Calculated properties

| Crystal | Symmetry | Theory | Result |
|---|---|---|---|
| cubic Ba2MgNbO6 | Fm-3m | r2SCAN | crystallographic density Dx 5.88 g/cm^3; ΔE vs. competing phases 81 meV/atom; cohesive energy Ec 5.87 eV atom⁻¹; density of states at the Fermi energy 0.46 per eV per atom |
| Sc3Pt2AuSnSb2 | P3m1 | r2SCAN | crystallographic density Dx 9.20 g/cm^3; ΔE vs. competing phases 7 meV/atom; cohesive energy Ec 5.04 eV atom⁻¹ |
| InTaF6 | R-3 | r²SCAN+rVV10 | crystallographic density Dx 5.49 g/cm^3; ΔE vs. competing phases -58 meV/atom; cohesive energy Ec 5.15 eV atom⁻¹ |
| orthorhombic Ti2Sn3O10 | Pca2_1 | r2SCAN | crystallographic density Dx 5.93 g/cm^3; ΔE vs. competing phases 20 meV/atom; cohesive energy Ec 5.60 eV atom⁻¹ |